Calculated properties

binary-encounter-Bethe (BEB) theory on G0W0 levels//ωB97X-D3(BJ) run on gaseous BCl2(NEtMe), name: dichloro(ethylmethylamino)borane (remark: not checked against measurements) finished: total electron impact ionisation cross-section at 10 eV = 0.0240 Å², total electron impact ionisation cross-section at 12 eV = 0.388 Å², total electron impact ionisation cross-section at 15 eV = 2.27 Å², total electron impact ionisation cross-section at 20 eV = 6.71 Å², total electron impact ionisation cross-section at 30 eV = 13.1 Å², total electron impact ionisation cross-section at 50 eV = 18.4 Å²